DFT results

DFT (r2SCAN) predicts that Ba2SrCaTe4 (P2/m) (remark: doubtful) has a CBM effective mass of 0.38 mₑ.

r²SCAN+D3(BJ) gives tetragonal Cs2O8IBr (I-4m2, tetragonal) a CBM effective mass of 0.75 mₑ.

TASK predicts that monoclinic Ba6Bi3IBr2 (C2/m, monoclinic) (remark: doubtful) has a CBM effective mass of 0.45 mₑ.

r²SCAN+rVV10 gives monoclinic Ba2Cu2Cd2S5 (C2/m, monoclinic) a CBM effective mass of 0.28 mₑ.

hybrid DFT (HSE06) gives tetragonal CuGa2PSe2 (I-4m2, tetragonal) a CBM effective mass of 0.12 mₑ.

DFT (r2SCAN) predicts that AuCuGa2O4 (P-6m2) has a CBM effective mass of 0.46 mₑ.

HISS predicts that monoclinic Zn5NiO6 (C2/m, monoclinic) has a CBM effective mass of 0.28 mₑ.

AM05 predicts that Ga3Al3P4Sb2 (Pmm2) (remark: doubtful) has a CBM effective mass of 0.32 mₑ.

DFT (LDA) predicts that monoclinic Cu2CdSiSeTe3 (Cm, monoclinic) (remark: doubtful) has a CBM effective mass of 0.06 mₑ.

SCAN+rVV10 predicts that monoclinic In4SeS3 (Cm, monoclinic) (remark: doubtful: the cell isn't fully relaxed) has a CBM effective mass of 0.15 mₑ.

WC gives CdZn3O4 (Amm2) (remark: doubtful: the gap is so narrow that the bands may be inverted) a CBM effective mass of 0.09 mₑ.

DFT (LDA) gives MgScInS4 (Imma) a CBM effective mass of 0.16 mₑ.

MGGAC predicts that Cs2AuH5 (I4mm) has a CBM effective mass of 0.83 mₑ.

r²SCAN+D3(BJ) gives rhombohedral Ag2ZrCl6 (R-3, rhombohedral) (remark: doubtful) a CBM effective mass of 1.66 mₑ.

WC gives monoclinic Be3ZnSe3Te (Pm, monoclinic) a CBM effective mass of 0.40 mₑ.

hybrid DFT (HSE06) gives tetragonal CsRb2KH4 (P4/mmm, tetragonal) a CBM effective mass of 0.52 mₑ.

rVV10 predicts that orthorhombic Bi2S2BrI (Pmm2, orthorhombic) (remark: doubtful: it relaxed to a cell whose proportions differ from the given one's by over 8%) has a CBM effective mass of 0.18 mₑ.

DFT (r2SCAN) predicts that monoclinic CsK3Au2P2 (Pm, monoclinic) has a CBM effective mass of 0.36 mₑ.

r²SCAN+D3(BJ) predicts that triclinic Si2Sb2TeSe5 (P1, triclinic) has a CBM effective mass of 0.18 mₑ.

DFT (LDA) gives rhombohedral B4PAsSb2 (R3m, rhombohedral) a CBM effective mass of 0.33 mₑ.

r²SCAN+D3(BJ) gives monoclinic AuNO2F6 (P2/m, monoclinic) (remark: doubtful) a CBM effective mass of 2.17 mₑ.

hybrid DFT (HSE06) predicts that cubic YGaF6 (Fm-3m, cubic) has a CBM effective mass of 0.59 mₑ.

r²SCAN+rVV10 predicts that hexagonal K4Na2AsSb (P-6m2, hexagonal) has a CBM effective mass of 0.15 mₑ.

WC predicts that monoclinic Lu2ZrO5 (C2/c, monoclinic) has a CBM effective mass of 1.77 mₑ.

DFT (LDA) predicts that hexagonal NaNbTe2 (P-6m2, hexagonal) has a CBM effective mass of 0.48 mₑ.

DFT (r2SCAN) predicts that Ga2Si2O7 (C2/m) has a CBM effective mass of 0.40 mₑ.

AK13 gives tetragonal ZrPbO4 (I-4m2, tetragonal) a CBM effective mass of 0.76 mₑ.

DFT (r2SCAN) gives trigonal KAgTiF6 (P312, trigonal) (remark: doubtful) a CBM effective mass of 6.88 mₑ.

r²SCAN+rVV10 gives trigonal HgSiSbH (P3m1, trigonal) a CBM effective mass of 0.31 mₑ.

TASK gives rhombohedral MgCdZn3S5 (R3m, rhombohedral) a CBM effective mass of 0.26 mₑ.

DFT (LDA) gives trigonal Rb3ClBr2 (P-3m1, trigonal) a CBM effective mass of 0.36 mₑ.

DFT (r2SCAN) predicts that tetragonal Cs5AuSOSe (P4mm, tetragonal) has a CBM effective mass of 0.50 mₑ.